DFT results

r2SCAN+rVV10 predicts that the 180° domain wall parallel to (31-40) in SiC (wurtzite, P6_3mc) (an IDB* with a kink every 3½ cells, whose step moves those kinks) has a mean bond length d_av of Si away from the domain wall of 1.885 Å, a Si mean bond length (domain wall) of 1.876 Å and a mean bond length l_av of Si at the top of the barrier to domain-wall motion of 1.872 Å.